{"formula": "Y2AuAl6Ge4", "sg": "R-3m", "xc": "DFT (r2SCAN)", "Al–Ge nearest-neighbor distance [angstrom]": 2.53, "Au–Al nearest-neighbor distance [angstrom]": 2.56, "Y–Ge nearest-neighbor distance [angstrom]": 2.97}
{"formula": "GaSe8Ti3V", "sg": "R3m, no. 160", "xc": "DFT (r2SCAN)", "Ga–Se nearest-neighbor distance [angstrom]": 2.43, "Ti–Se nearest-neighbor distance [angstrom]": 2.46, "V–Se nearest-neighbor distance [angstrom]": 2.53}
{"formula": "CCrNaO7S", "sg": "P2_1, no. 4", "xc": "r²SCAN+U", "C–O nearest-neighbor distance [angstrom]": 1.23, "S–O nearest-neighbor distance [angstrom]": 1.46, "Cr–O nearest-neighbor distance [angstrom]": 1.93, "Na–O nearest-neighbor distance [angstrom]": 2.37}
{"formula": "Cs6OS2", "sg": "P21/c", "xc": "r²SCAN+rVV10", "Cs–O nearest-neighbor distance [angstrom]": 2.73, "Cs–S nearest-neighbor distance [angstrom]": 3.40}
{"formula": "C14 Mg2Y", "sg": "P6_3/mmc, no. 194", "xc": "DFT (r2SCAN)", "shortest Mg–Mg distance [angstrom]": 2.95, "Y–Mg nearest-neighbor distance [angstrom]": 3.53}
{"formula": "In2Li2Mg2NiRh", "sg": "P-4m2, no. 115", "xc": "DFT (r2SCAN)", "Li–In nearest-neighbor distance [angstrom]": 2.72, "Ni–In nearest-neighbor distance [angstrom]": 2.72, "Li–Mg nearest-neighbor distance [angstrom]": 2.75, "Mg–Rh nearest-neighbor distance [angstrom]": 2.75}
{"formula": "Ge4IrLa2Pd3", "sg": "P4mm, no. 99", "xc": "DFT (r2SCAN)", "Ir–Ge nearest-neighbor distance [angstrom]": 2.44, "Pd–Ge nearest-neighbor distance [angstrom]": 2.50, "La–Ge nearest-neighbor distance [angstrom]": 3.27}
{"formula": "Ag5CoF8", "sg": "I-4, no. 82", "xc": "r²SCAN+U", "Co–F nearest-neighbor distance [angstrom]": 2.00, "Ag–F nearest-neighbor distance [angstrom]": 2.12}
{"formula": "Er2O5S2Ti2", "sg": "I4/mmm, no. 139", "xc": "DFT (r2SCAN)", "Ti–O nearest-neighbor distance [angstrom]": 1.80, "Er–O nearest-neighbor distance [angstrom]": 2.41, "Er–S nearest-neighbor distance [angstrom]": 2.79}
{"formula": "Mn7Pd9", "sg": "I4/mmm", "xc": "DFT (r2SCAN)", "Mn–Pd nearest-neighbor distance [angstrom]": 2.66}
{"formula": "Br2Cs5SbSe4", "sg": "Amm2, no. 38", "xc": "r²SCAN+rVV10", "Sb–Se nearest-neighbor distance [angstrom]": 2.48, "Cs–Se nearest-neighbor distance [angstrom]": 3.52, "Cs–Br nearest-neighbor distance [angstrom]": 3.55}
{"formula": "CdCl9Cs3Hg2", "sg": "P-3m1, no. 164", "xc": "r²SCAN+rVV10", "Cd–Cl nearest-neighbor distance [angstrom]": 2.60, "Hg–Cl nearest-neighbor distance [angstrom]": 2.64, "Cs–Cl nearest-neighbor distance [angstrom]": 3.72}
{"formula": "C10H18Cl2N2O4Zn", "sg": "C2/c, no. 15", "xc": "r²SCAN+rVV10", "N–H nearest-neighbor distance [angstrom]": 1.03, "H–C nearest-neighbor distance [angstrom]": 1.09, "C–O nearest-neighbor distance [angstrom]": 1.24, "Zn–O nearest-neighbor distance [angstrom]": 1.96, "Zn–Cl nearest-neighbor distance [angstrom]": 2.24}
{"formula": "AlGa2Sr2", "sg": "C2/m, no. 12", "xc": "DFT (r2SCAN)", "shortest Ga–Ga distance [angstrom]": 2.51, "Ga–Al nearest-neighbor distance [angstrom]": 2.55, "Sr–Ga nearest-neighbor distance [angstrom]": 3.31}
{"formula": "Ag2Cl6MnRb", "sg": "P-1, no. 2", "xc": "r²SCAN+U+rVV10", "Mn–Cl nearest-neighbor distance [angstrom]": 2.50, "Ag–Cl nearest-neighbor distance [angstrom]": 2.55, "Rb–Cl nearest-neighbor distance [angstrom]": 3.26}
{"formula": "BrCuP4S3", "sg": "Cmce, no. 64", "xc": "r²SCAN+rVV10", "P–S nearest-neighbor distance [angstrom]": 2.09, "Cu–P nearest-neighbor distance [angstrom]": 2.22, "Cu–Br nearest-neighbor distance [angstrom]": 2.46}